PdSi [Pnma, No. 62], slip along [001] on the (010) plane, between atomic planes 1.72 Å apart, axes b < a < c; PBEsol on r²SCAN geometries (remark: not checked against measurements); unstable stacking fault energy (relaxed only along the normal): 1360 mJ/m²
SiC [F-43m, No. 216], 1/2[1-10](111) slip, in the shuffle set, under 2% compressive biaxial strain in the plane; PBEsol on r²SCAN geometries (remark: not checked against measurements); unstable stacking fault energy (relaxed only along the normal): 3629 mJ/m²
Ge [Fd-3m, No. 227], 1/2[1-10](111) slip, in the shuffle set, under 2% compressive biaxial strain in the plane; PBEsol on r²SCAN geometries (remark: not checked against measurements); unstable stacking fault energy (also relaxed sideways): 1014 mJ/m²
CdTe [F-43m, No. 216], 1/6[11-2](111) slip, in the glide set, with 2×10²⁰ free electrons per cm³; LDA on r²SCAN geometries (remark: not checked against measurements); unstable stacking fault energy (relaxed only along the normal): 600 mJ/m²; fault energy after the whole slip (relaxed only along the normal): 16.3 mJ/m²
AlRu [Pm-3m, No. 221], 1/2[1-11](110) slip, under 3% tensile strain along the plane's normal, counting the work against that constant stress; LDA on r²SCAN geometries (remark: not checked against measurements); unstable stacking fault energy (relaxed only along the normal): 945 mJ/m²; fault energy after the whole slip (relaxed only along the normal): 491 mJ/m²
BN [F-43m, No. 216], 1/2[1-10](111) slip, in the shuffle set, under 2% tensile biaxial strain in the plane; r2SCAN meta-GGA (remark: not checked against measurements); unstable stacking fault energy (relaxed only along the normal): 7535 mJ/m²; fraction of the slip at the energy's maximum (relaxed only along the normal): 0.5; greatest restoring stress (relaxed only along the normal): 94.30 GPa
Y [P63/mmc], slip by 1/3[2-1-10] on (0001); LDA on r²SCAN geometries (remark: not checked against measurements); unstable stacking fault energy (relaxed only along the normal): 336 mJ/m²
ZrN [Fm-3m], slip by 1/2[1-10] on (110), under 2% tensile biaxial strain in the plane; LDA on r²SCAN geometries (remark: not checked against measurements); unstable stacking fault energy (relaxed only along the normal): 1502 mJ/m²